Nb$_{10}$Sn$_7$ in P$\bar{3}$1m, trigonal, O$_\text{i}^{0}$, 34-site supercell / PBEsol / density of electronic states g(E) within roughly 0.4 eV on either side of the Fermi level: 0.663 states/eV per atom
HfNi$_2$Te$_3$(001) surface in C2/m, monoclinic, thickness t = 14.2 Å / r2SCAN+rVV10 / specific surface energy: 0.60 J/m2
Ca$_5$Zn$_2$Sb in Fmmm, orthorhombic, V$_\text{Zn}^{0}$ (site 1 of 2), 32-site supercell / LDA / density of electronic states g(E) within roughly 0.4 eV on either side of the Fermi level: 0.848 states/eV per atom
SrVSi2O7 in Cmcm, N substituting for O (site 4 of 4), 1 in 28 / HSE12s (remark: doubtful) / calculated largest eigenvalue gap in the neighborhood of the Fermi level: 4.062 eV